Relaxed structures from a DFT study of interstitial H near the interface of h-BN on monolayer WSe2

They can include metastable forms and reference structures, such as a clean host or a free molecule. Learned potentials proposed many of the starting structures, and made any amorphous part.

A periodic cell (B84HN84Se32W16, net moment 1 μB), relaxed in r2SCAN+rVV10:
217
Lattice="13.1978 0 0 0 11.4296 0 0 0 16.7688" pbc="T T T"
H 4.804 10.918 0.466
Se 4.8 0.71 1.467
Se 1.492 0.797 1.573
Se 8.106 0.797 1.573
Se 11.399 0.796 1.58
Se 6.431 3.648 1.605
Se 3.162 3.651 1.604
Se 9.74 3.655 1.588
Se 13.052 3.652 1.587
Se 1.501 6.504 1.589
Se 4.799 6.499 1.595
Se 8.099 6.504 1.59
Se 11.398 6.502 1.59
Se 3.138 9.344 1.583
Se 6.457 9.347 1.582
Se 9.749 9.36 1.583
Se 13.042 9.363 1.582
W 11.397 2.7 3.247
W 4.798 8.411 3.249
W 3.154 11.267 3.221
W 6.446 11.268 3.22
W 9.749 11.268 3.243
W 13.049 11.27 3.243
W 1.506 2.695 3.25
W 4.797 2.745 3.316
W 8.091 2.694 3.251
W 3.145 5.561 3.264
W 6.455 5.559 3.265
W 9.747 5.556 3.256
W 13.051 5.555 3.255
W 1.491 8.41 3.254
W 8.104 8.41 3.255
W 11.397 8.412 3.251
Se 1.506 0.784 4.903
Se 4.8 0.791 4.891
Se 8.091 0.784 4.903
Se 11.399 0.793 4.908
Se 9.745 3.647 4.914
Se 13.047 3.644 4.914
Se 3.127 3.67 4.948
Se 6.466 3.665 4.948
Se 1.495 6.515 4.926
Se 4.799 6.514 4.925
Se 8.106 6.515 4.926
Se 11.398 6.505 4.919
Se 3.148 9.376 4.906
Se 6.446 9.38 4.907
Se 9.749 9.369 4.916
Se 13.043 9.373 4.916
N 5.855 2.21 8.349
N 3.027 5.476 8.348
N 9.626 5.476 8.348
B 3.027 9.286 8.347
N 4.442 9.558 8.349
B 7.269 10.102 8.349
N 2.084 10.375 8.347
N 8.683 10.375 8.348
B 4.912 10.919 8.345
N 6.327 11.191 8.336
N 12.926 11.191 8.34
B 2.555 0.306 8.361
B 9.154 0.306 8.363
N 3.969 0.577 8.36
N 10.568 0.577 8.365
B 0.199 1.122 8.353
B 6.798 1.122 8.351
N 1.613 1.395 8.372
N 8.212 1.395 8.373
B 4.441 1.938 8.362
B 11.04 1.938 8.365
N 12.454 2.21 8.351
B 2.085 2.755 8.371
B 8.684 2.755 8.372
N 3.499 3.026 8.376
N 10.098 3.026 8.376
B 6.327 3.571 8.355
B 12.926 3.571 8.354
N 1.142 3.844 8.359
N 7.741 3.844 8.361
B 3.97 4.387 8.359
B 10.569 4.387 8.359
N 5.383 4.66 8.357
N 11.982 4.66 8.357
B 1.613 5.204 8.358
B 8.212 5.204 8.359
B 5.855 6.021 8.371
B 12.454 6.021 8.372
N 0.669 6.292 8.373
N 7.268 6.292 8.371
B 3.499 6.837 8.358
B 10.098 6.837 8.359
N 4.912 7.11 8.379
N 11.511 7.11 8.381
B 1.141 7.653 8.366
B 7.74 7.653 8.365
N 2.556 7.925 8.35
N 9.155 7.925 8.352
B 5.384 8.47 8.367
B 11.983 8.47 8.371
N 0.2 8.741 8.373
N 6.799 8.741 8.369
B 9.626 9.286 8.351
N 11.041 9.558 8.354
B 0.67 10.102 8.352
B 11.511 10.919 8.351
N 2.553 0.31 11.615
N 9.152 0.31 11.622
B 3.967 0.582 11.613
B 10.566 0.582 11.625
N 0.196 1.126 11.624
N 6.795 1.126 11.616
B 1.61 1.399 11.62
B 8.209 1.399 11.621
N 4.438 1.943 11.616
N 11.037 1.943 11.628
B 5.852 2.215 11.618
B 12.451 2.215 11.628
N 2.081 2.759 11.623
N 8.68 2.759 11.626
B 3.495 3.031 11.621
B 10.094 3.031 11.629
N 6.324 3.575 11.623
N 12.922 3.575 11.63
B 1.139 3.848 11.628
B 7.738 3.848 11.626
N 3.967 4.392 11.624
N 10.566 4.392 11.632
B 5.381 4.664 11.624
B 11.98 4.664 11.632
N 1.61 5.208 11.629
N 8.209 5.208 11.629
B 3.024 5.48 11.625
B 9.623 5.48 11.631
N 5.852 6.025 11.624
N 12.451 6.025 11.632
B 0.667 6.297 11.629
B 7.266 6.297 11.625
N 3.495 6.841 11.622
N 10.094 6.841 11.631
B 4.91 7.113 11.62
B 11.508 7.113 11.631
N 1.139 7.657 11.625
N 7.738 7.657 11.623
B 2.553 7.93 11.621
B 9.152 7.93 11.626
N 5.381 8.474 11.616
N 11.98 8.474 11.628
B 0.196 8.746 11.625
B 6.795 8.746 11.617
N 3.024 9.29 11.615
N 9.623 9.29 11.625
B 4.438 9.562 11.613
B 11.037 9.562 11.626
N 0.667 10.107 11.621
N 7.266 10.107 11.616
B 2.081 10.379 11.616
B 8.681 10.379 11.62
N 4.91 10.923 11.61
N 11.509 10.923 11.625
B 6.324 11.195 11.613
B 12.922 11.195 11.623
N 3.968 0.579 14.842
N 4.44 9.558 14.846
B 4.911 10.919 14.847
B 2.553 0.307 14.859
B 9.153 0.307 14.879
N 10.566 0.578 14.887
B 0.198 1.123 14.896
B 6.798 1.124 14.869
N 1.612 1.396 14.866
N 8.211 1.396 14.864
B 4.439 1.94 14.862
B 11.039 1.939 14.894
N 5.854 2.212 14.881
N 12.453 2.211 14.908
B 2.083 2.756 14.878
B 8.683 2.756 14.884
N 3.497 3.028 14.871
N 10.097 3.027 14.888
B 6.325 3.573 14.898
B 12.924 3.572 14.91
N 1.141 3.845 14.903
N 7.74 3.845 14.903
B 3.969 4.388 14.897
B 10.567 4.388 14.91
N 5.382 4.661 14.902
N 11.981 4.661 14.913
B 1.611 5.205 14.905
B 8.21 5.205 14.908
N 3.026 5.478 14.912
N 9.625 5.477 14.922
B 5.854 6.022 14.887
B 12.452 6.022 14.897
N 0.668 6.293 14.893
N 7.267 6.293 14.89
B 3.497 6.838 14.892
B 10.096 6.838 14.908
N 4.911 7.111 14.868
N 11.51 7.111 14.887
B 1.14 7.654 14.888
B 7.739 7.654 14.886
N 2.554 7.926 14.89
N 9.153 7.926 14.906
B 5.383 8.47 14.855
B 11.982 8.471 14.889
N 0.198 8.742 14.881
N 6.797 8.742 14.861
B 3.025 9.287 14.871
B 9.625 9.287 14.901
N 11.039 9.559 14.902
B 0.669 10.103 14.892
B 7.269 10.103 14.872
N 2.083 10.376 14.88
N 8.682 10.376 14.89
B 11.51 10.92 14.902
N 6.326 11.192 14.864
N 12.924 11.192 14.91

A periodic cell (B84HN84Se32W16, net moment 1 μB), relaxed in r2SCAN+rVV10:
217
Lattice="13.1978 0 0 0 11.4296 0 0 0 16.7688" pbc="T T T"
H 6.945 1.425 0.462
Se 8.007 0.819 1.46
Se 1.473 0.773 1.587
Se 4.758 0.779 1.575
Se 11.372 0.766 1.6
Se 3.121 3.64 1.577
Se 9.739 3.643 1.569
Se 13.027 3.629 1.587
Se 6.419 3.656 1.572
Se 1.482 6.495 1.583
Se 4.777 6.494 1.578
Se 8.086 6.504 1.579
Se 11.384 6.495 1.584
Se 3.124 9.35 1.582
Se 6.429 9.343 1.569
Se 9.738 9.367 1.6
Se 13.025 9.354 1.597
W 1.483 2.679 3.249
W 4.778 2.688 3.236
W 8.075 2.683 3.213
W 11.372 2.678 3.248
W 3.132 5.541 3.245
W 6.432 5.549 3.244
W 9.731 5.541 3.242
W 13.034 5.538 3.248
W 4.78 8.401 3.241
W 8.082 8.409 3.245
W 6.43 11.262 3.214
W 1.483 8.397 3.253
W 11.38 8.39 3.261
W 9.773 11.232 3.313
W 3.127 11.253 3.251
W 13.034 11.258 3.263
Se 1.49 0.777 4.922
Se 4.794 0.779 4.899
Se 8.077 0.779 4.884
Se 11.403 0.788 4.948
Se 3.134 3.638 4.91
Se 6.437 3.632 4.896
Se 9.716 3.634 4.9
Se 13.027 3.632 4.91
Se 1.486 6.489 4.915
Se 4.783 6.495 4.909
Se 8.082 6.497 4.907
Se 11.38 6.478 4.916
Se 3.135 9.349 4.914
Se 9.734 9.326 4.945
Se 13.031 9.348 4.923
Se 6.428 9.365 4.899
B 6.799 1.127 8.341
N 5.856 2.215 8.337
B 6.327 3.576 8.338
N 7.742 3.848 8.342
B 3.97 4.392 8.346
B 10.569 4.392 8.35
N 5.384 4.665 8.34
B 8.212 5.209 8.344
N 3.028 5.481 8.338
N 9.627 5.481 8.337
N 2.556 7.93 8.349
N 9.155 7.93 8.35
B 3.028 9.291 8.348
N 4.442 9.563 8.346
B 7.27 10.107 8.344
N 8.684 10.38 8.345
B 4.913 10.924 8.342
N 6.327 11.196 8.33
N 12.926 11.196 8.347
B 2.556 0.311 8.363
B 9.155 0.311 8.36
N 3.969 0.582 8.358
N 10.569 0.582 8.368
B 0.2 1.127 8.358
N 1.614 1.4 8.376
N 8.213 1.4 8.363
B 4.442 1.943 8.354
B 11.041 1.943 8.364
N 12.455 2.215 8.354
B 2.086 2.76 8.367
B 8.685 2.76 8.358
N 3.5 3.031 8.366
N 10.099 3.031 8.366
B 12.926 3.576 8.352
N 1.143 3.848 8.354
N 11.983 4.665 8.351
B 1.613 5.209 8.351
B 5.855 6.026 8.357
B 12.454 6.026 8.367
N 0.67 6.297 8.37
N 7.269 6.297 8.359
B 3.5 6.842 8.35
B 10.098 6.842 8.353
N 4.913 7.115 8.368
N 11.512 7.115 8.377
B 1.142 7.657 8.367
B 7.741 7.657 8.358
B 5.385 8.474 8.36
B 11.984 8.474 8.374
N 0.2 8.746 8.379
N 6.799 8.746 8.363
B 9.627 9.291 8.35
N 11.041 9.563 8.358
B 0.671 10.107 8.358
N 2.085 10.38 8.351
B 11.512 10.924 8.357
N 2.555 0.314 11.62
N 9.154 0.314 11.612
B 3.969 0.586 11.612
B 10.568 0.586 11.618
N 0.198 1.13 11.626
N 6.797 1.13 11.603
B 1.612 1.403 11.622
B 8.211 1.402 11.607
N 4.44 1.947 11.609
N 11.039 1.947 11.62
B 5.854 2.219 11.605
B 12.453 2.219 11.624
N 2.083 2.763 11.621
N 8.682 2.763 11.609
B 3.497 3.035 11.615
B 10.097 3.035 11.616
N 6.326 3.579 11.606
N 12.925 3.579 11.626
B 1.141 3.852 11.625
B 7.74 3.852 11.608
N 3.969 4.396 11.615
N 10.568 4.396 11.621
B 5.383 4.668 11.611
B 11.982 4.668 11.625
N 1.612 5.212 11.626
N 8.211 5.212 11.614
B 3.026 5.485 11.621
B 9.625 5.485 11.619
N 5.854 6.029 11.614
N 12.453 6.029 11.629
B 0.67 6.301 11.629
B 7.268 6.301 11.614
N 3.498 6.845 11.622
N 10.097 6.845 11.623
B 4.912 7.117 11.617
B 11.511 7.117 11.627
N 1.141 7.662 11.629
N 7.74 7.662 11.616
B 2.555 7.934 11.625
B 9.154 7.934 11.619
N 5.383 8.478 11.615
N 11.982 8.478 11.629
B 0.198 8.75 11.629
B 6.797 8.75 11.613
N 3.026 9.294 11.622
N 9.625 9.294 11.62
B 4.44 9.566 11.616
B 11.039 9.566 11.624
N 0.67 10.111 11.628
N 7.269 10.111 11.61
B 2.084 10.383 11.623
B 8.683 10.383 11.613
N 4.912 10.927 11.61
N 11.511 10.927 11.624
B 6.326 11.199 11.607
B 12.925 11.199 11.626
B 6.801 1.127 14.838
N 8.216 1.399 14.826
N 5.858 2.215 14.839
B 8.688 2.759 14.848
B 2.558 0.31 14.88
B 9.159 0.309 14.856
N 3.972 0.582 14.861
N 10.572 0.581 14.872
B 0.203 1.126 14.902
N 1.616 1.399 14.878
B 4.443 1.942 14.851
B 11.044 1.942 14.879
N 12.457 2.214 14.904
B 2.088 2.759 14.88
N 3.502 3.031 14.863
N 10.101 3.03 14.864
B 6.33 3.576 14.86
B 12.929 3.575 14.906
N 1.145 3.847 14.902
N 7.744 3.847 14.869
B 3.973 4.391 14.883
B 10.572 4.391 14.894
N 5.387 4.664 14.878
N 11.986 4.664 14.905
B 1.616 5.208 14.903
B 8.215 5.208 14.886
N 3.031 5.48 14.908
N 9.629 5.48 14.906
B 5.858 6.025 14.874
B 12.457 6.025 14.893
N 0.673 6.296 14.892
N 7.272 6.296 14.875
B 3.502 6.841 14.896
B 10.101 6.841 14.899
N 4.916 7.114 14.871
N 11.515 7.114 14.884
B 1.145 7.657 14.896
B 7.744 7.657 14.879
N 2.559 7.929 14.905
N 9.158 7.929 14.899
B 5.388 8.474 14.872
B 11.987 8.473 14.891
N 0.203 8.745 14.89
N 6.802 8.745 14.863
B 3.03 9.29 14.9
B 9.63 9.29 14.895
N 4.445 9.562 14.886
N 11.044 9.562 14.9
B 0.674 10.106 14.905
B 7.273 10.105 14.868
N 2.087 10.379 14.902
N 8.687 10.379 14.877
B 4.915 10.923 14.871
B 11.515 10.923 14.899
N 6.33 11.195 14.864
N 12.929 11.195 14.916

A periodic cell (B84HN84Se32W16, charge +1), relaxed in r2SCAN+rVV10:
217
Lattice="13.1978 0 0 0 11.4296 0 0 0 16.7688" pbc="T T T"
Se 1.389 1.08 1.585
Se 4.688 1.087 1.592
Se 7.992 1.083 1.593
Se 11.291 1.084 1.585
Se 3.039 3.943 1.585
Se 6.342 3.943 1.586
Se 9.64 3.943 1.584
Se 12.941 3.938 1.584
Se 1.391 6.799 1.584
Se 4.687 6.794 1.586
Se 7.992 6.799 1.585
Se 11.29 6.795 1.584
Se 3.039 9.654 1.586
Se 6.339 9.652 1.603
Se 9.645 9.654 1.586
Se 12.938 9.656 1.583
W 12.939 0.13 3.249
W 1.393 2.986 3.25
W 11.29 2.989 3.249
W 3.039 5.845 3.25
W 9.641 5.845 3.249
W 12.941 5.844 3.248
W 1.391 8.704 3.249
W 11.292 8.7 3.249
W 3.04 0.128 3.252
W 6.34 0.135 3.259
W 9.645 0.128 3.252
W 4.691 2.994 3.252
W 7.992 2.991 3.251
W 6.342 5.847 3.25
W 4.684 8.699 3.253
W 7.999 8.702 3.253
Se 1.388 1.08 4.916
Se 4.688 1.088 4.918
Se 7.992 1.084 4.918
Se 11.292 1.085 4.916
Se 3.038 3.943 4.917
Se 6.343 3.942 4.917
Se 9.64 3.943 4.917
Se 12.941 3.939 4.915
Se 1.39 6.799 4.915
Se 4.688 6.794 4.917
Se 7.993 6.798 4.917
Se 11.29 6.795 4.914
Se 3.039 9.653 4.918
Se 6.339 9.654 4.916
Se 9.646 9.653 4.918
Se 12.938 9.656 4.916
N 12.482 2.128 8.347
B 12.953 3.489 8.347
N 1.17 3.761 8.346
B 10.597 4.305 8.35
B 1.641 5.122 8.347
N 3.055 5.394 8.346
N 9.654 5.394 8.344
N 2.584 7.843 8.35
N 11.068 9.476 8.349
B 11.539 10.836 8.349
N 12.953 11.109 8.345
B 2.583 0.224 8.374
B 9.182 0.224 8.375
N 3.997 0.495 8.372
N 10.596 0.495 8.365
B 0.228 1.04 8.358
B 6.827 1.04 8.368
N 1.641 1.312 8.385
N 8.24 1.312 8.391
B 4.469 1.856 8.363
B 11.068 1.856 8.356
N 5.884 2.128 8.358
B 2.113 2.672 8.364
B 8.712 2.672 8.367
N 3.527 2.944 8.362
N 10.126 2.944 8.358
B 6.355 3.489 8.356
N 7.769 3.761 8.352
B 3.998 4.305 8.355
N 5.411 4.578 8.363
N 12.01 4.578 8.354
B 8.24 5.122 8.351
B 5.883 5.938 8.373
B 12.482 5.938 8.366
N 0.698 6.21 8.36
N 7.297 6.21 8.367
B 3.527 6.755 8.36
B 10.126 6.755 8.357
N 4.941 7.027 8.388
N 11.54 7.027 8.38
B 1.17 7.57 8.354
B 7.769 7.57 8.36
N 9.183 7.843 8.351
B 5.412 8.387 8.37
B 12.011 8.387 8.361
N 0.227 8.659 8.356
N 6.826 8.659 8.366
B 3.055 9.204 8.354
B 9.654 9.204 8.353
N 4.47 9.476 8.357
B 0.698 10.02 8.351
B 7.297 10.02 8.361
N 2.112 10.293 8.361
N 8.711 10.293 8.366
B 4.94 10.837 8.359
N 6.355 11.109 8.358
N 2.582 0.229 11.63
N 9.181 0.229 11.637
B 3.994 0.502 11.635
B 10.596 0.502 11.621
N 0.225 1.046 11.619
B 1.638 1.319 11.619
B 8.24 1.318 11.634
N 4.467 1.862 11.639
N 11.066 1.862 11.621
B 5.88 2.135 11.636
B 12.48 2.135 11.615
N 2.11 2.679 11.623
N 8.709 2.678 11.63
B 3.523 2.951 11.623
B 10.124 2.951 11.617
N 6.352 3.494 11.632
N 12.951 3.495 11.617
B 1.167 3.768 11.615
B 7.767 3.767 11.622
N 3.995 4.311 11.625
N 10.594 4.311 11.617
B 5.409 4.583 11.621
B 12.009 4.584 11.612
N 1.639 5.128 11.618
N 8.237 5.127 11.62
B 3.052 5.4 11.617
B 9.652 5.399 11.613
N 5.881 5.944 11.624
N 12.48 5.944 11.615
B 0.696 6.216 11.613
B 7.295 6.215 11.618
N 3.524 6.76 11.623
N 10.123 6.76 11.617
B 4.937 7.031 11.622
B 11.538 7.032 11.612
N 1.168 7.577 11.617
N 7.766 7.577 11.628
B 2.581 7.848 11.618
B 9.181 7.848 11.619
N 5.41 8.393 11.637
N 12.009 8.393 11.616
B 0.225 8.665 11.613
B 6.824 8.663 11.632
N 3.053 9.209 11.63
N 9.652 9.21 11.628
B 4.466 9.48 11.634
B 11.067 9.482 11.617
N 0.697 10.026 11.619
B 2.11 10.298 11.622
B 8.711 10.298 11.633
N 11.537 10.843 11.621
B 6.352 11.114 11.641
B 12.952 11.115 11.615
N 6.824 1.045 11.656
N 7.295 10.026 11.653
N 4.939 10.842 11.655
B 2.567 0.228 14.858
B 9.191 0.231 14.881
N 3.994 0.5 14.888
N 10.593 0.499 14.878
B 0.223 1.045 14.876
N 1.639 1.317 14.851
N 8.241 1.321 14.87
B 4.464 1.869 14.901
B 11.07 1.863 14.88
N 5.886 2.139 14.911
N 12.481 2.133 14.891
B 2.11 2.678 14.877
B 8.72 2.691 14.864
N 3.53 2.948 14.889
N 10.128 2.95 14.872
B 6.359 3.511 14.88
B 12.954 3.494 14.89
N 1.172 3.765 14.894
N 7.771 3.769 14.877
B 3.999 4.314 14.888
B 10.602 4.312 14.88
N 5.413 4.588 14.872
N 12.012 4.582 14.883
B 1.641 5.126 14.892
B 8.247 5.13 14.873
N 3.058 5.4 14.895
N 9.657 5.399 14.883
B 5.886 5.947 14.859
B 12.484 5.941 14.87
N 0.699 6.213 14.879
N 7.3 6.215 14.858
B 3.525 6.76 14.878
B 10.133 6.756 14.87
N 4.943 7.037 14.857
N 11.543 7.03 14.854
B 1.167 7.572 14.879
B 7.78 7.565 14.865
N 2.583 7.847 14.883
N 9.186 7.847 14.874
B 5.41 8.386 14.886
B 12.014 8.388 14.869
N 0.228 8.662 14.877
N 6.83 8.663 14.889
B 3.039 9.204 14.879
B 9.667 9.199 14.875
N 4.466 9.482 14.904
N 11.071 9.479 14.88
B 0.692 10.023 14.878
N 2.108 10.297 14.87
N 8.713 10.295 14.891
B 11.54 10.839 14.884
N 12.951 11.114 14.889
B 6.848 1.106 14.957
B 7.339 9.979 14.951
B 4.878 10.832 14.958
N 6.356 11.116 15.234
H 6.357 11.092 16.279

A periodic cell (B84HN84Se32W16, charge +1), relaxed in r2SCAN+rVV10:
217
Lattice="13.1978 0 0 0 11.4296 0 0 0 16.7688" pbc="T T T"
Se 1.663 0.516 1.587
Se 4.962 0.522 1.589
Se 8.263 0.521 1.589
Se 11.561 0.517 1.587
Se 0.01 3.374 1.584
Se 3.308 3.377 1.586
Se 6.609 3.378 1.59
Se 9.909 3.378 1.586
Se 1.663 6.233 1.585
Se 4.96 6.23 1.59
Se 8.263 6.232 1.591
Se 11.561 6.232 1.586
Se 0.009 9.091 1.586
Se 3.307 9.09 1.59
Se 6.609 9.091 1.636
Se 9.91 9.09 1.591
W 0.014 5.279 3.25
W 1.66 2.423 3.25
W 4.958 2.425 3.253
W 8.262 2.425 3.253
W 11.56 2.424 3.25
W 3.311 5.28 3.252
W 6.612 5.282 3.256
W 9.912 5.281 3.253
W 1.659 8.138 3.252
W 4.946 8.129 3.263
W 8.274 8.13 3.264
W 11.56 8.137 3.252
W 0.013 10.995 3.251
W 3.314 10.995 3.254
W 6.612 11.014 3.261
W 9.911 10.995 3.255
Se 1.66 0.518 4.917
Se 4.959 0.524 4.924
Se 8.265 0.523 4.924
Se 11.564 0.519 4.917
Se 0.01 3.375 4.916
Se 3.306 3.377 4.917
Se 6.608 3.375 4.918
Se 9.911 3.377 4.917
Se 1.661 6.232 4.917
Se 4.958 6.227 4.925
Se 8.265 6.227 4.926
Se 11.563 6.231 4.917
Se 0.01 9.092 4.917
Se 3.302 9.091 4.923
Se 6.608 9.094 4.917
Se 9.915 9.091 4.924
B 0.151 1.203 8.346
N 12.406 2.291 8.346
B 12.878 3.652 8.346
N 11.935 4.74 8.346
B 1.565 5.285 8.349
N 2.979 5.557 8.345
N 9.578 5.557 8.347
N 12.878 11.271 8.343
B 2.507 0.387 8.357
B 9.106 0.387 8.36
N 3.921 0.659 8.363
N 10.52 0.659 8.36
B 6.75 1.203 8.354
N 1.565 1.476 8.359
N 8.164 1.476 8.365
B 4.392 2.019 8.367
B 10.992 2.019 8.363
N 5.807 2.291 8.354
B 2.037 2.836 8.366
B 8.636 2.836 8.37
N 3.451 3.107 8.383
N 10.05 3.107 8.383
B 6.279 3.652 8.353
N 1.094 3.925 8.352
N 7.693 3.925 8.358
B 3.922 4.468 8.36
B 10.521 4.468 8.358
N 5.336 4.74 8.353
B 8.164 5.285 8.356
B 5.807 6.101 8.363
B 12.406 6.101 8.354
N 0.621 6.373 8.358
N 7.22 6.374 8.368
B 3.45 6.918 8.352
B 10.05 6.918 8.352
N 4.864 7.191 8.37
N 11.463 7.191 8.362
B 1.093 7.734 8.365
B 7.692 7.734 8.374
N 2.507 8.006 8.353
N 9.106 8.006 8.358
B 5.336 8.551 8.377
B 11.935 8.551 8.369
N 0.151 8.822 8.383
N 6.75 8.822 8.397
B 2.979 9.367 8.354
B 9.578 9.367 8.357
N 4.394 9.639 8.364
N 10.992 9.639 8.359
B 0.622 10.182 8.358
B 7.221 10.183 8.368
N 2.036 10.455 8.35
N 8.635 10.455 8.357
B 4.864 11 8.358
B 11.463 11 8.352
N 6.279 11.272 8.353
N 2.505 0.391 11.62
N 9.104 0.391 11.625
B 3.918 0.664 11.619
B 10.519 0.663 11.615
N 0.148 1.207 11.616
N 6.747 1.207 11.625
B 1.562 1.48 11.614
B 8.162 1.48 11.617
N 4.391 2.023 11.62
N 10.989 2.024 11.615
B 5.804 2.296 11.616
B 12.404 2.296 11.612
N 2.034 2.84 11.616
N 8.633 2.84 11.617
B 3.447 3.112 11.614
B 10.047 3.112 11.612
N 6.276 3.656 11.619
N 12.875 3.657 11.615
B 1.091 3.929 11.612
B 7.69 3.928 11.615
N 3.919 4.473 11.619
N 10.518 4.473 11.617
B 5.332 4.744 11.618
B 11.933 4.745 11.612
N 1.563 5.289 11.616
N 8.161 5.289 11.626
B 2.976 5.561 11.616
B 9.576 5.561 11.619
N 5.805 6.105 11.634
N 12.404 6.106 11.616
B 0.62 6.378 11.613
B 7.219 6.376 11.631
N 3.448 6.922 11.627
N 10.047 6.922 11.627
B 4.861 7.192 11.632
B 11.462 7.194 11.617
N 1.092 7.739 11.618
B 2.505 8.01 11.619
B 9.106 8.01 11.632
N 11.933 8.555 11.62
B 0.149 8.827 11.614
B 6.747 8.827 11.639
N 2.977 9.371 11.627
N 9.576 9.371 11.635
B 4.389 9.644 11.632
B 10.992 9.644 11.619
N 0.62 10.188 11.617
B 2.033 10.461 11.617
B 8.635 10.461 11.631
N 4.862 11.004 11.634
N 11.461 11.004 11.619
B 6.275 11.278 11.631
B 12.876 11.277 11.614
N 7.69 7.738 11.654
N 5.334 8.555 11.654
N 7.219 10.187 11.653
B 2.503 0.389 14.88
B 9.114 0.403 14.863
N 3.921 0.66 14.876
N 10.521 0.662 14.869
B 0.15 1.205 14.892
B 6.753 1.222 14.867
N 1.565 1.477 14.882
N 8.165 1.481 14.858
B 4.392 2.025 14.867
B 10.995 2.023 14.869
N 5.807 2.298 14.873
N 12.407 2.292 14.893
B 2.036 2.837 14.874
B 8.641 2.841 14.855
N 3.452 3.11 14.856
N 10.051 3.109 14.85
B 6.281 3.657 14.876
B 12.879 3.652 14.893
N 1.094 3.925 14.889
N 7.695 3.927 14.867
B 3.919 4.469 14.874
B 10.526 4.466 14.874
N 5.336 4.747 14.884
N 11.936 4.74 14.89
B 1.561 5.284 14.884
B 8.173 5.276 14.87
N 2.977 5.557 14.884
N 9.581 5.557 14.881
B 5.803 6.098 14.883
B 12.407 6.099 14.88
N 0.62 6.374 14.877
N 7.222 6.373 14.879
B 3.433 6.915 14.872
B 10.061 6.909 14.876
N 4.859 7.193 14.874
N 11.464 7.191 14.87
B 1.085 7.733 14.866
B 7.731 7.691 14.924
N 2.502 8.007 14.873
N 9.108 8.005 14.89
B 5.274 8.542 14.912
B 11.935 8.55 14.867
N 0.147 8.824 14.854
B 2.961 9.368 14.872
B 9.586 9.37 14.891
N 4.387 9.642 14.88
N 10.989 9.641 14.883
B 0.616 10.184 14.877
B 7.241 10.244 14.919
N 2.032 10.457 14.881
N 8.636 10.462 14.883
B 4.857 11.01 14.885
B 11.464 11.004 14.884
N 6.279 11.28 14.886
N 12.875 11.273 14.895
N 6.748 8.825 15.16
H 6.733 8.846 16.225
